tetragonal CuPdHf₂ [P4/mmm, tetragonal] by r²SCAN => Vzz(Hf) 0.45 ×10²¹ V/m², asymmetry parameter of the electric field gradient at Hf 0.00, Hf quadrupolar coupling magnitude 36.9 MHz, highest nuclear quadrupole resonance frequency of hafnium 7.91 MHz, Vzz(Pd) -4.54 ×10²¹ V/m², asymmetry parameter of the electric field gradient at Pd 0.00